Calculated properties

Crystal & System & Theory & Result \\
\hline
the reactant complex of the gas-phase ligand exchange Rh(cod)Cp + AlH3 → RhH(cod) + AlH2Cp & singlet; cod: 1,5-cyclooctadiene & ωB97X-D3(BJ) & length of the Rh–C bond that is cleaved in the reaction 2.20 Å; Mayer bond order for the rhodium–carbon bond that undergoes cleavage in the reaction 2.03; length of the Al–H bond that is cleaved in the reaction 1.61 Å; Mayer bond order for the aluminum–hydrogen bond that undergoes cleavage in the reaction 0.92; Rh-H bond distance (bond that forms during the reaction) 3.41 Å; Mayer bond order (MBO) of the Rh–H bond created during the reaction 0.04 \\
transition state of the gas-phase protolysis Rh(cod)Cp + HCOOH → Rh(HCOO)(cod) + CpH & singlet path; cod: 1,5-cyclooctadiene & ωB97X-D3(BJ) & Rh···C separation in the bond undergoing cleavage 2.32 Å; MBO of the breaking Rh–C bond 0.71; H···O separation in the bond undergoing cleavage 1.24 Å; MBO of the breaking H–O bond 0.44; forming Rh–O bond length 2.13 Å; forming-bond Rh-O Mayer BO 0.28 \\
gas-phase protolysis Rh(CH2CHCHCH2)Cp + N2H4 → Rh(CH2CHCHCH2)(NH2NH) + CpH & - & ωB97X-D3(BJ) & r(Rh–C) of the reacting bond in the first reactant 2.20 Å; Rh–C Mayer bond order in the first reactant (reacting bond) 1.89; Hirshfeld atomic charge on rhodium in reactant 1 0.34 e; length of the hydrogen–nitrogen bond that reacts in the second reactant 1.02 Å; H–N Mayer bond order in the second reactant (reacting bond) 0.99 \\
transition structure for gas-phase silyl-group transfer between Rh(CH$_{2}$CHCH$_{2}$)(CO)$_{2}$ and SiH$_{4}$ to form Rh(SiH$_{3}$)(CO)$_{2}$ and CH$_{3}$CHCH$_{2}$ & singlet path, step 2 of 2 & ωB97X-D3(BJ) & length of the Rh–C bond that is cleaved in the reaction 2.15 Å; Mayer bond order for the rhodium–carbon bond that undergoes cleavage in the reaction 1.50; length of the H–Si bond that is cleaved in the reaction 2.59 Å; Mayer bond order for the hydrogen–silicon bond that undergoes cleavage in the reaction 0.04; Rh-Si bond distance (bond that forms during the reaction) 2.36 Å; Mayer bond order (MBO) of the Rh–Si bond created during the reaction 0.85 \\